formula & symmetry & case & lab value & method & result \\
\hline
ThMn$_{2}$B$_{2}$C & #139 & - & - & r2SCAN meta-GGA & density 8.00 g/cm³; energy above competing phases 93 meV/atom; cohesive energy 5.78 eV/atom; states at Fermi level 0.33 per eV per atom \\
Na2SnS3 & C2/m & - & Na2SnS3 (α (low-temperature), monoclinic, C2/c): density = 3.43 g/cm³ (calculated from X-ray cell) & r2SCAN meta-GGA & density 3.42 g/cm³; cohesive energy 3.40 eV/atom \\
Zr$_{12}$Ta$_{5}$C$_{16}$O$_{2}$ & #164 & - & - & r2SCAN meta-GGA & density 8.53 g/cm³; energy above competing phases 44 meV/atom; cohesive energy 7.87 eV/atom; states at Fermi level 0.20 per eV per atom \\
Rb2TlPt3Ir3B7N7Te12 & P3 & - & - & r2SCAN+rVV10 & density 7.41 g/cm³; energy above competing phases 83 meV/atom; cohesive energy 5.17 eV/atom \\
NaLiCN$_{2}$ & #129 & - & - & r2SCAN+rVV10 & density 1.93 g/cm³; cohesive energy 4.72 eV/atom \\
TiSi$_{15}$C$_{16}$ & #156 & - & - & r2SCAN meta-GGA & density 3.27 g/cm³; energy above competing phases 78 meV/atom; cohesive energy 6.41 eV/atom \\
zinc-blende GeSi & F-43m & - & - & r2SCAN+rVV10 & density 3.95 g/cm³; energy above competing phases 13 meV/atom; cohesive energy 4.43 eV/atom \\
ZrNiSn & #62 & - & ZrNiSn (MgAgAs type, F-43m): density = 7.81 g/cm³ (X-ray density, X-ray powder diffraction) & r2SCAN meta-GGA & density 8.29 g/cm³; energy above competing phases 201 meV/atom; cohesive energy 5.09 eV/atom; states at Fermi level 0.44 per eV per atom \\
NbCu2Au15In2 & Pm & - & - & HSE06 hybrid DFT & density 16.29 g/cm³; energy above competing phases 18 meV/atom \\
Tl$_{2}$Zr$_{4}$Te$_{5}$ & #160 & without spin polarization & - & r2SCAN+rVV10 & density 8.03 g/cm³; cohesive energy 4.59 eV/atom; states at Fermi level 0.423 per eV per atom \\
Li$_{2}$Sr$_{2}$Mg$_{2}$SiTeSe$_{2}$ & #164 & - & - & r2SCAN meta-GGA & density 3.57 g/cm³; energy above competing phases 50 meV/atom; cohesive energy 3.54 eV/atom \\
kagome FeSn & #191 & - & - & r2SCAN meta-GGA & density 7.89 g/cm³; energy above competing phases 69 meV/atom; cohesive energy 3.89 eV/atom; states at Fermi level 0.45 per eV per atom \\